compound; space group; method; calculated Eg^dir [eV]; lab value
zinc-blende GaAs; F-43m; HSE06 hybrid DFT; 0.915; band gap 1.42 eV (cubic, direct)